Computed values

Within TM, Pb4CaTe5 in I4/m is found to have a hole mass (harmonic mean over directions) of 0.209 m_e and a median energy of the optical transitions of 2.432 eV.

Within GGA-PBEsol, Co3Ru3WTi in P-4m2 (+2% (100) biaxial strain) is found to have a density of states within about 0.2 eV of the Fermi level of 1.120 states/eV per atom, an energy relative to the unstrained cell of 9.366 meV/atom and a mean in-plane stress, positive in tension of 5.903 GPa.

Ni7Mo in P-6m2 (-1% (0001) biaxial strain) was studied in HSE, where its calculated band gap equals 0.00 eV.

Within WC, Sc2Co3In in P63/mmc is found to have a density of states within about 0.4 eV of the Fermi level of 1.130 states/eV per atom, a spin polarisation near the Fermi level of -44.32 % and a largest spin moment on one atom of 1.159 μB.

Within r²SCAN, HfAlGa2 in P4/mmm is found to have a bulk modulus of 110 GPa.

Within v2-sregTM, Nb6GaAl in P-6m2 is found to have a density of states within about 0.2 eV of the Fermi level of 1.339 states/eV per atom.

Within rev-vdW-DF2, AlPtCuTi in F-43m is found to have a density of states within about 0.2 eV of the Fermi level of 0.417 states/eV per atom and a mean Fermi velocity of 2.590 10⁵ m/s.

Within LDA, Mo2Re2TaTi in Imm2 (at a pressure of 20 GPa) is found to have a density of states within about 0.2 eV of the Fermi level of 1.074 states/eV per atom.

In2MgSe2Te2 in C2 was studied in HSE03, where its calculated band gap equals 1.70 eV.

In2Ag2Ni2La5 in Pbam was studied in GGA-PBE, where its formation energy equals -0.39 eV/atom.

Al2Se5 in C2/m (at a pressure of 1.5 GPa) was studied in LDA, where its mean electron effective mass equals 0.22 m_e.

Within rVV10, C6H10Te6 in C2 (at a pressure of 6 GPa) is found to have a volume of 13.2 Å³/atom.